DFT results

At the r²SCAN level, Ge on Si's site next to Sn on Si's site in α-quartz SiO2 (P3221) (charge 0) (remark: such values missed their lab check) shows an O 1s XPS binding energy shift from the pristine host (initial-state approximation, one atom 4.3 Å away from the defect center) of 0.06 eV, a Si 2p XPS binding energy shift from the pristine host (initial-state approximation, one atom 4.6 Å away from the defect center) of -0.13 eV and an O 1s XPS binding energy shift from the pristine host (initial-state approximation, one atom 5.1 Å away from the defect center) of 0.11 eV. According to r²SCAN, the C_O–C_O pair in Hf1 O4 Zr1 (Pc) (polar orthorhombic phase, alternating Hf and Zr (001) layers, charge state +2, one O site coordinated by 2 Hf (2.04–2.13 Å) and 1 Zr (2.17 Å), the other by 2 Hf (2.04–2.14 Å) and 1 Zr (2.17 Å)) (remark: such values missed their lab check) has an O 1s XPS binding energy shift from the pristine host (initial-state approximation, one atom 5.2 Å away from the defect center) of 0.47 eV. According to r²SCAN, the C_O–C_O pair in monoclinic HfO₂ (+2 charge state, on the oxygen site with 3 hafnium neighbors between 2.04 and 2.14 Å) (remark: such values missed their lab check) has an initial-state O 1s core-level binding energy shift relative to pristine bulk for an atom 2.7 Å from the defect center (3rd highest value among 3 inequivalent site types at that distance) of 0.26 eV, an O 1s BE shift vs. defect-free bulk in the initial-state approximation (single atom 2.7 Å from the defect centre, 2nd highest in value of 3 environments at this distance) of 0.39 eV, an initial-state O 1s ΔBE referenced to the defect-free host (1 atom, distance to defect center 2.7 Å, algebraic maximum over 3 nonequivalent sites at that distance) of 0.73 eV, an O 1s XPS binding energy shift from the pristine host (initial-state approximation, one atom 2.8 Å away from the defect center) of 0.42 eV, an O 1s XPS binding energy shift from the pristine host (initial-state approximation, one atom 2.9 Å away from the defect center) of 0.28 eV and an initial-state O 1s BE shift vs. pristine bulk (one atom at 3.1 Å from the defect center, lower-valued of 2 distinct environments there) of 0.51 eV. According to r²SCAN, Te_O in monoclinic ZrO₂ (P2₁/c) (0 charge state, on the oxygen site with 3 zirconium neighbors between 2.05 and 2.16 Å) (remark: such values missed their lab check) has an O 1s XPS binding energy shift from the pristine host (initial-state approximation, one atom 2.7 Å away from the defect center) of -0.23 eV, an O 1s XPS binding energy shift from the pristine host (initial-state approximation, one atom 2.8 Å away from the defect center) of -0.25 eV, an initial-state O 1s BE shift vs. pristine bulk (one atom at 2.9 Å from the defect center, lower-valued of 2 distinct environments there) of -0.18 eV, an oxygen 1s initial-state chemical shift in binding energy, referenced to the perfect lattice and averaged over the 2 atoms in the higher-valued of 2 distinct sets lying 2.9 Å from the centre of the defect of -0.06 eV, an initial-state O 1s BE shift vs. pristine bulk (one atom at 3.0 Å from the defect center, lower-valued of 2 distinct environments there) of -0.14 eV and an oxygen 1s initial-state chemical shift in binding energy, referenced to the perfect lattice and averaged over the 2 atoms in the higher-valued of 2 distinct sets lying 3.0 Å from the centre of the defect of 0.03 eV.